silver sulfite (P21/c, no. 14) by r2SCAN shifted to the HSE06 gap -> refractive index at 589 nm (nearly perpendicular to the bc plane) 2.03, refractive index at 589 nm (at 3° from c) 2.14, refractive index at 589 nm (along b) 2.16